Calculated properties

HSE06 gives interstitial Au in wurtzite CdSe (space group P63mc) (remark: a lower state may be missing; a further charge may be stable; this method missed its lab check) a most positive stable charge state of 1 e and a lowest stable charge state of 0.00 e.

HSE06-D3(BJ)//r2SCAN+rVV10 with a ωB97M-V cluster correction predicts that the etch step Cl(g) → Cl (on its neighbour Si), with none of the surface's bonds parted (the first reaction of Cl• near the Si-Si back bond of (*GeCl)(*Si)2SiCl) on Si<sub>0.5</sub>Ge<sub>0.5</sub>(100) (2×1) reconstruction with one Cl on each atom of the dimers (near the site: one Si atom starts bonded to Si at 2.35, Ge at 2.38, Ge at 2.40, Ge at 2.40 Å, 1.22 nm² cell) (remark: not checked against measurements; one random arrangement of the alloy; without the halogen atom's spin-orbit coupling) has an E<sub>ads</sub> before reaction (negative = bound) of -0.19 eV.